Ge(100)-(2×1):Br with one Br on each dimer atom, etch step (*Ge)2(*GeBr)GeBr + Cl(g) → (*Ge)2GeBrCl + *GeBr• (Cl• breaking the Ge-Ge dimer bond), 1.28 nm² cell | r²SCAN+rVV10 | Ge-Cl distance of the newly formed bond in the product 2.19 Å
wurtzite BeO in P63mc, Re on Be's site | HSE06 | minimum Re–O interatomic distance in charge state +1 1.91 Å | displacement of Re from the lattice site in charge state +1 0.32 Å | minimum Re–O interatomic distance in charge state 0 1.97 Å | displacement of Re from the lattice site in charge state 0 0.39 Å | minimum Re–O interatomic distance in charge state -1 2.05 Å | displacement of Re from the lattice site in charge state -1 0.40 Å
In-Ga-Zn oxide (amorphous, 3:2:1 metal atomic ratio), O atom (bonded to 3 In and 1 Zn; to 3 In and 2 Zn without the defect; 1.50 Å from the defect) at an O vacancy (charge +2; the missing O was bonded to 2 In, 1 Ga and 1 Zn; nearest metals Ga at 2.0 Å, In at 2.1 Å, Zn at 2.2 Å, In at 2.2 Å and In at 3.4 Å) | r2SCAN (remark: not checked against measurements; a learned potential made the glass; without the cell's charged background, about 0.2 eV higher per unit of positive charge; with the core hole its sign may differ) | initial-state O 1s core-level binding energy shift relative to the O average in the defect-free film 0.09 eV | initial-state oxygen 1s core-electron binding energy minus that of the same atom without the defect 0.52 eV
clean (10-10)-oriented AlN surface, Hf atom (bonded to 4 N, and to 2 N of the surface) of intact adsorbed Hf(NMe2)4, coverage 0.59 per nm² | r²SCAN ΔSCF on r²SCAN+rVV10 geometries (remark: not checked against measurements; partly dissociated, with a bond stretched by over 18%; less sure for a transition metal in a compound) | Hf 4f7/2 core-level binding energy shift relative to hafnium bonded to 4 nitrogen atoms in gas-phase tetrakis(dimethylamido)hafnium 1.31 eV | initial-state contribution to the Hf 4f7/2 core-level shift relative to Hf bonded to 4 N in gaseous Hf(NMe2)4 2.55 eV | final-state term of the Hf 4f7/2 CLS (total minus initial-state part) relative to Hf bonded to 4 N in gaseous TDMAH -1.24 eV
wurtzite AlN(0001) thin-film capacitor with its top and bottom Pt(111) electrodes shorted together, 8 cation planes thick, fcc Pt strained to fit the film, abrupt single-domain model, with 1 N removed and 1 O added for each outermost cation at its top interface, polarized toward the top interface | LDA on r²SCAN+rVV10 geometries (remark: not checked against measurements; an electrode reconstructed) | electric field in the film perpendicular to the interfaces (positive in the polarisation direction) -13.8 MV/cm
cubic Mo in Im-3m, N–N interstitial–interstitial complex, 108-site supercell, 2.83 Å apart, sharing 2 host neighbours, each N beside 6 Mo | r2SCAN (remark: not checked against measurements; the interaction reaches far, so further shells and periodic images may matter) | binding energy E_b (positive values indicate an attractive interaction) 0.341 eV
P-4m2 phase of InAlP₂ with tin substituted for 3.12% of its indium atoms (3.4×10²⁰ dopants per cm³), ordered alloy, periodic array of neutral dopants, at the undoped r2SCAN lattice, no spin-orbit coupling | TASK on r²SCAN geometries (remark: not checked against measurements; its carriers are neither clearly free nor bound) | theoretical VBM-referenced mean energy of the in-gap impurity band (IB) for majority spin 2.26 eV | theoretical bottom of the majority-spin impurity band in the band gap, measured from the valence band maximum 1.99 eV | theoretical upper edge of the majority-spin impurity band in the gap, measured from the valence band maximum 2.39 eV | in-gap impurity band filling (majority spin) 71 % | Sn-projected weight of the in-gap impurity band (majority spin) 26 % | proportion of the impurity-induced majority-spin gap states on the tin atom's nearest neighbours 41 %
4H-SiC in P6₃mc, F_C–Si_C complex, 4H polytype, charge 0, spin 1/2, on the quasi-cubic site of C and the quasi-cubic site of C, about C1 symmetry, nucleus: Si with 4 C at 1.85 to 1.90 Å, 2.97 Å from the atom with the most spin | DD-PBE0 on HSE06 geometries (remark: the isotropic part lacks core polarization) | ²⁹Si isotropic hyperfine coupling constant -24.5 MHz | anisotropic ²⁹Si hyperfine constant b (A∥ = a + 2b) -1.01 MHz
clean wz-ZnO(10-10) surface, surface Zn atom (bonded to 3 O, and to N of the adsorbate; 0.3 Å above the adsorbate-free surface's top heavy atom) beside the adsorbed product of the step SiH2(NEt2)2 → SiH2(NEt2)* + NEt2*, coverage 0.75 per nm² | PBEsol ΔSCF on r²SCAN+rVV10 geometries (remark: its lab check passed, but had no case like this; its calibration, in a metal, may not carry over; the product may have lower forms) | Zn 2p3/2 core-level binding energy (CLBE, from the surface's pre-adsorption vacuum level, aligned to one measured peak) 1026.88 eV
cubic Mo₃Si in Pm-3n, point defect Pᵢ, another low site, P next to 5 Mo and 2 Si, host Mo displaced off the lattice sites, 1.22 Å from the nearest ideal Mo site | RPBE on rescaled r²SCAN geometries (remark: not checked against measurements) | energy relative to r2SCAN's most stable site (P next to 1 Si and 3 Mo, host Si displaced off the lattice sites), without zero-point energy 0.08 eV
α-cristobalite SiO2(101) with 4.9 single silanols per nm², etch step (*O)ZrF3 + H2O(g) → *OH + ZrF3(OH)(g) (H2O breaking the last Zr-O back bond; once the site has reacted with 2 HF; Zr in place of the reacting Si atom; the site also has a dative bond to *OH), 1.63 nm² cell | HSE06-D3(BJ)//r²SCAN+rVV10 (remark: r2SCAN+rVV10 missed its lab check on barriers; in some methods the barrier is that of a needless saddle; the saddle may be that of another motion) | barrier height relative to the separated reactants 0.77 eV | reverse barrier (from the adsorbed state) 1.64 eV | overall barrier height (greatest energy of any state above any preceding one, desorption steps included) 2.30 eV
In-Ga-Zn oxide (amorphous, 10:1:1 metal atomic ratio), In atom (with a share of the trapped electrons; neighbours O at 2.06, 2.21, 2.22, 2.24 and 2.29 Å; nearest metal In at 3.03 Å; 2.75 Å from the defect) at interstitial H (charge -1; as a hydroxyl; nearest metals Zn at 2.5 Å, In at 2.6 Å, In at 2.8 Å, In at 2.9 Å and In at 3.3 Å) | LAK on r²SCAN geometries (remark: such values missed their lab check, which had only other elements; a learned potential made the glass; it may ionize in a larger cell; metals trap two of the electrons, and in HSE06 such forms are almost never as stable as charge +1) | quadrupole coupling constant C_Q of ¹¹⁵In 185 MHz | η (EFG) 0.76
bare GeO₂(110) in the rutile structure, ordered monolayer of the sulfonic acid C8H18O3S (R-SO3H → RSO3* + H*, R = octyl, H* on a surface anion), 4.2 molecules per nm², 3 per cell | rev-vdW-DF2 (remark: this kind of calculation missed its lab check; sensitive to the slab's thickness; such changes were mostly too negative; not every molecule is bonded to the surface) | ΔΦ (vacuum level shift, no band bending) -1.71 eV
amorphous As2Se3, one triplet O2 molecule, at one cell's lowest site, centred 2.86 Å from the nearest atom of the undisturbed glass, closest contact O to Se 3.15 Å | r²SCAN on r²SCAN+rVV10 geometries (remark: not checked against measurements; a learned potential made the glass; the search can miss sites where the gas takes an electron or reacts) | solution energy (relative to the free gas, negative if bound) 0.05 eV
decomposition of the NO adsorbate to N and O adatoms on rhodium (100) | optB88-vdW//rev-vdW-DF2 (remark: not checked against measurements) | reaction energy with each species adsorbed separately -0.95 eV
gaseous InH(NMe2), name: (dimethylamido)hydridoindium | G0W0@ωB97X-D3(BJ)//ωB97X-D3(BJ) (remark: not checked against measurements) | binding energy of occupied level 7 counted down from the HOMO, degenerate levels counted once 12.9 eV | binding energy of occupied level 8 counted down from the HOMO, degenerate levels counted once 13.2 eV | binding energy of occupied level 9 counted down from the HOMO, degenerate levels counted once 13.6 eV | binding energy of occupied level 10 counted down from the HOMO, degenerate levels counted once 14.8 eV | binding energy of occupied level 11 counted down from the HOMO, degenerate levels counted once 15.2 eV | binding energy of occupied level 12 counted down from the HOMO, degenerate levels counted once 15.8 eV
V_O near an interface of HfO₂/SiO₂/Si(110), 1.2 Å into the amorphous SiO2 from interface 1, the upper (110) face of Si against SiO2, at a site bonded to 2 Si, Fermi level at the VBM of Si, against O2 molecules | HISS (remark: one site in one model; a charge may be bound only by the small cell; not checked against measurements) | ΔH_f (q = -2) 9.57 eV
hydroxylated hexagonal La2O3(0001), with 10.0 OH per nm², C atom (in C2H6AlO; bonded to 2 H, C and Al) of the adsorbed product of the step O-AlEt2* + H2O → O-AlEt(OH)* + C2H6 (earlier: AlEt3 monomer binds at O-H and loses Et as C2H6), coverage 0.83 per nm² | r²SCAN on r²SCAN+rVV10 geometries (remark: one of several forms of this termination; the surface is metastable, as it has a lower form; the product may have lower forms) | ground-state partial charge on C from Bader analysis -0.59 e
β-Si₃N₄ in P6₃/m, Ge_Si–Hf_Si complex, net spin 1 μB at charge -1 and 0 μB at charge -2, in a metastable form at charge -1 | r2SCAN (remark: it has rearranged away from the named sites; one charge is never the lowest (negative U); one vibration describes it poorly; such barriers missed their lab check, and real ones can be far lower) | electron capture barrier E_b (classical, CCD, initial charge state q = -1) 1.73 eV | electron capture barrier from Marcus theory (initial charge state -1) 0.37 eV | classical barrier for hole capture at charge state -2 (configuration-coordinate diagram) 0.95 eV | ΔE_b for h⁺ capture (Marcus), initial charge state -2 0.19 eV
gas-phase ligand exchange between TiH₃Cl and AlH₃ to form TiH₄ and AlH₂Cl | ωB97M-V//ωB97X-D3(BJ) (remark: not checked against measurements) | enthalpy change from reactants to products at 298 K 46.5 kJ/mol | Gibbs free energy of the products relative to the reactants at 100 °C and 1 bar 47.1 kJ/mol | Gibbs free energy of the products relative to the reactants at 200 °C and 1 bar 47.2 kJ/mol | Gibbs free energy of the products relative to the reactants at 300 °C and 1 bar 47.4 kJ/mol | Gibbs free energy of the products relative to the reactants at 400 °C and 1 bar 47.5 kJ/mol
SiH₂Cl adsorbed on the Si-terminated CoSi₂(111) surface pre-covered by 5.4 Co nm⁻², 1.12 nm² cell | rev-vdW-DF2 | q_ads (Bader) -0.01 e | work-function difference between the surface with and without the adsorbate 0.08 eV | highest adsorbate normal-mode frequency (harmonic approximation) 1514 cm-1
monolayer MoS₂ with O substituting for S at 0.7 per nm², recoil ejection of MoO from the surface, kick along the outward normal to the group MoO as a whole with ligands that it shared with its neighbours, which has 5 Mo-S and 2 O-Mo bonds to the surface and whose Mo lies 1.63 Å below the highest atom, 1.40 nm² cell at 0 K, one trajectory after a recoil of 19.47 eV | r²SCAN molecular dynamics | kinetic energy of the MoO centre-of-mass motion normal to the surface after 98.91 fs 4.42 eV | kinetic energy of the MoO centre-of-mass motion normal to the surface after 118.22 fs 3.60 eV | kinetic energy of the MoO centre-of-mass motion normal to the surface after 140.23 fs 2.57 eV | kinetic energy of the MoO centre-of-mass motion normal to the surface after 166.65 fs 1.62 eV | kinetic energy of the MoO centre-of-mass motion normal to the surface after 199.31 fs 1.08 eV | kinetic energy of the MoO centre-of-mass motion normal to the surface after 238.52 fs 0.79 eV
unmodified tungsten (110), ordered monolayer of the phosphonic acid C11H23O3P (R-PO(OH)2 → RPO3H* + ½ H2, R = undec-10-enyl), 3.54 molecules per nm², 1 per cell | optB88-vdW on rev-vdW-DF2 geometries (remark: not checked against measurements; noisy by about 0.05 eV) | work function of the bare surface 5.06 eV
a Si dangling bond (backed by two Si and one O) with As in place of the Si near the interface of HfO2 on Si(001), 0.6 Å into the Si from interface 2, the lower (001) face of Si against HfO2 | HSE06 (remark: one site in one model) | net magnetic moment (spin only) in charge state 0 0.00 μB | shortest bond distance from the As atom, to a neighbouring O, charge state 0 1.795 Å | IAO partial charge on As (charge state 0) 0.38 e
Si₂N₂O, primary knock-on silicon atom, sinoite structure, axes c < b < a, bonded to 3 N and 1 O, 200-atom cell at 0 K, kicked about 3° off the line of one of its bonds, away from that neighbour, 68° from pointing at a bonded neighbour, 81° from the c axis, on a line that passes 1.6 Å from the N atom 0.7 Å ahead | r²SCAN molecular dynamics (remark: not checked against measurements) | E_stored (relaxed defects, E_PKA = 42.8 eV) 20.83 eV
monoclinic ZrO₂ in P2₁/c, Nb_Zr–Fᵢ complex, charge -2, spin 1, about C1 symmetry, nucleus: O with 3 Zr at 2.15 to 2.26 Å and 1 Nb at 2.18 Å, 2.18 Å from the atom with the most spin | PBEsol on HSE06 geometries | isotropic ¹⁷O HFCC 1.49 MHz | ¹⁷O dipolar hyperfine coupling T (A∥ = a_iso + 2T) 2.00 MHz | ¹⁷O C_Q 1.02 MHz | Voronoi spin population of the atom 0.065 electrons
AlH₂(CH₃) adsorbate on Ni₂Al₃(10-11), Al-terminated | r²SCAN+rVV10//rev-vdW-DF2 (remark: the same calculation in rev-vdW-DF2 missed its lab check) | binding energy to the surface (negative if bound) -2.61 eV | E_f [reference phases: Al(s), CH₄(g), H₂(g)] -0.86 eV
Ta(110) (clean surface), O atom (bonded to C, and to 3 Ta of the surface) of intact adsorbed acetic acid, coverage 0.81 per nm² | r²SCAN ΔSCF on r²SCAN+rVV10 geometries (remark: not checked against measurements; at best metastable, as a reacted form is lower) | O 1s binding energy shift relative to O bonded to C in gas-phase AcOH (work function of the adsorbate-free surface added) -1.17 eV | O 1s BE shift, initial-state part (adsorbate-free surface WF added, reference: O bonded to C in gas-phase AcOH) 2.84 eV | electronic relaxation part of the work-function-corrected oxygen 1s XPS shift vs. O attached to C in AcOH vapour (Φ of the adsorbate-free surface added) -4.01 eV
ZrSiO4 in I41/amd, N on O's site next to a vacancy of O, charge 0, spin 1/2, about Cs symmetry, nucleus: N with 1 Si at 1.64 Å and 2 Zr at 2.11 to 2.12 Å, part of the defect, 1.64 Å from the atom with the most spin | HSE06 (remark: this charge is never the stable one) | ¹⁴N principal hyperfine coupling constant (smallest in magnitude) 8.32 MHz | ¹⁴N A-tensor eigenvalue of intermediate magnitude 8.70 MHz | ¹⁴N hyperfine A-tensor eigenvalue with the largest absolute value 27.3 MHz | core-polarization contribution to the ¹⁴N isotropic hyperfine coupling constant -5.71 MHz
added Bi atom in a-W₂C, relaxed from the largest voids, mean over sites | RPBE on r²SCAN geometries (remark: the same calculation in r2SCAN missed its lab check; a learned potential made the glass; other atoms move most in some hops; single hops understate the barrier to diffusion) | migration barrier of the lowest-energy single hop, relative to its starting site 1.84 eV
LiF(100) slab, ligand transfer F* + BCl3 → Cl* + BFCl2, which hands Cl to a top Li atom (originally bonded to 5 F), 1.18 nm² cell | transition-state theory on RPBE//r²SCAN+rVV10 (remark: r2SCAN+rVV10 missed its lab check on barriers; a lower path may exist; the saddle may be that of another motion; this method's largest rise lies between other states) | lg(r/s⁻¹) per free surface site at 150 °C, starting from the gas at a pressure of 1 Torr -3.7 | lg(r/s⁻¹) per free surface site at 250 °C, starting from the gas at a pressure of 1 Torr -2.8 | lg(r/s⁻¹) per free surface site at 350 °C, starting from the gas at a pressure of 1 Torr -2.1
SiF₃CH₃* → CH₃* + SiF₃* on HfSi(210) (Si-term., b < c < a) | r²SCAN+rVV10//rev-vdW-DF2 (remark: the same calculation in rev-vdW-DF2 missed its lab check) | forward barrier E_a,fwd, referenced to the adsorbed reactant 1.03 eV | saddle-point energy with respect to the gaseous reactant 0.35 eV